DFT-r2SCAN predicts that the nickel vanadium sulfide Ni3V2S6 [C2/m, No. 12] has a density of 4.57 g/cm³, an energy above competing phases of 32 meV/atom and a cohesive energy of 4.52 eV/atom.